Calculated properties

Formula & Symmetry & Method & Remark & Energy of mixing from Mo5B2P and Mo5B2As in the I4/mcm structure [meV/atom] \\
\hline
Mo10B4AsP & I422 & WC & doubtful: it includes the strain energy of another functional's geometry & 1.215 \\